Calculated properties

PET-OMat-S (machine-learned potential) gives GeSiO4 (P-42_1m, tetragonal) (biaxially strained by -1.2% in the (100) plane) an energy relative to the unstrained cell of 3.506 meV/atom and a mean in-plane stress, positive in tension of -5.730 GPa. MACE-MPA-0+D3(BJ) (machine-learned potential) predicts that antiperovskite Na3OCl (biaxially strained by -1% in the (001) plane) has an energy relative to the unstrained cell of 0.884 meV/atom and a mean in-plane stress, positive in tension of -0.802 GPa. PBEsol gives SnSi4 (tin silicide) (R3m, rhombohedral) (biaxially strained by +1.2% in the (0001) plane) an energy relative to the unstrained cell of 3.145 meV/atom and a mean in-plane stress, positive in tension of 1.899 GPa. rev-vdW-DF2 gives HfTiS4 (hafnium titanium sulfide) (P-3m1, trigonal) (biaxially strained by -1% in the (0001) plane) an energy relative to the unstrained cell of 2.357 meV/atom and a mean in-plane stress, positive in tension of -1.725 GPa. PBE predicts that Na4Cr4PAs3 (Pmm2, orthorhombic) (+0.8% strain applied along the [001] axis) (remark: doubtful: it includes the strain energy of another functional's geometry) has an energy relative to the unstrained cell of 0.044 meV/atom. PET-OMAD-S (machine-learned potential) predicts that SiGe (P3m1, trigonal) (+3.6% biaxial strain in (0001), no Poisson relaxation) has an energy relative to the unstrained cell of 30.04 meV/atom and a mean in-plane stress, positive in tension of 5.831 GPa. LDA predicts that Pb3MgSnS5 (I4mm) (+3% biaxial strain in the (100) plane) has an energy relative to the unstrained cell of 13.40 meV/atom and a mean in-plane stress, positive in tension of 2.867 GPa. WC predicts that mercury sulfide (P6_3mc, hexagonal) (biaxially strained by +1.5% in the (0001) plane) has an energy relative to the unstrained cell of 3.152 meV/atom and a mean in-plane stress, positive in tension of 1.269 GPa. PET-OMat-S (machine-learned potential) predicts that SrAl2HfO6 (Imm2) (+3% biaxial strain in the (100) plane) has an energy relative to the unstrained cell of 21.16 meV/atom and a mean in-plane stress, positive in tension of 10.01 GPa. SevenNet-0+D3(BJ) (machine-learned potential) predicts that HfTi3O8 (P2/m) (-0.5% biaxial strain in the (100) plane) has an energy relative to the unstrained cell of 0.450 meV/atom and a mean in-plane stress, positive in tension of -1.312 GPa. SevenNet-0 (machine-learned potential) gives In3AlO6 (R3) (+2% biaxial strain in the (10-10) plane) an energy relative to the unstrained cell of 6.943 meV/atom and a mean in-plane stress, positive in tension of 4.543 GPa. PBEsol predicts that mercury titanate (R-3c, rhombohedral) (+2% strain applied along the [1-100] axis) has an energy relative to the unstrained cell of 2.998 meV/atom and a uniaxial stress, positive in tension of 4.345 GPa. PBEsol predicts that CoNiO3 (cobalt nickel oxide) (R-3, rhombohedral) (biaxially strained by -3% in the (0001) plane) (remark: doubtful) has an energy relative to the unstrained cell of 20.88 meV/atom. PET-MAD-S 1.6 (machine-learned potential) predicts that lead sesquioxide (P2_1/c, monoclinic) (+2.4% strain applied along the [100] axis) has an energy relative to the unstrained cell of 3.124 meV/atom and a uniaxial stress, positive in tension of 2.654 GPa. CHGNet 0.3.0 (machine-learned potential) predicts that H2PbAlO2F3 (P-1) (-2.4% biaxial strain in the (001) plane) has an energy relative to the unstrained cell of 3.597 meV/atom and a mean in-plane stress, positive in tension of -2.272 GPa. PET-OMat-S (machine-learned potential) gives Mg2AsI (P3m1, trigonal) (biaxially strained by -1.5% in the (10-10) plane) an energy relative to the unstrained cell of 3.432 meV/atom and a mean in-plane stress, positive in tension of -1.379 GPa.